Calculated properties

Q: What does r2SCAN+U give for AgV2O10P2 (space group P21/c)?
A: The Ag 4d electron count per atom (filled states) is 9.9, the silver 4d band centre (filled states only, valence band top at zero) is -1.66 eV, the V 3d electron count per atom (filled states) is 2.9, the vanadium 3d band centre (filled states only, valence band top at zero) is -4.28 eV, the P 3p electron count per atom (filled states) is 1.0 and the phosphorus 3p band centre (filled states only, valence band top at zero) is -6.68 eV.

Task: estimate the r²SCAN result for SnGaZr4N2 (space group P-6m2).
Answer: interband imaginary permittivity ε″ at 3 eV 14 and interband imaginary permittivity ε″ at 5 eV 7.5

Task: estimate the r2SCAN+U shifted to the HSE06 gap result for FeKAsF6 (space group C2).
Answer: refractive index in the long-wavelength limit 1.52, ε_inf 2.32, refractive index at 589 nm 1.54, long-wavelength birefringence 0.076, Δn(589 nm) 0.082 and Abbe number 41

Q: What does r²SCAN give for Fe2Mo4N (space group Fd-3m)?
A: The average volume of molybdenum atoms by Bader partitioning is 14.5 Å^3, the average volume of iron atoms by Bader partitioning is 11.6 Å^3 and the average volume of nitrogen atoms by Bader partitioning is 9.1 Å^3.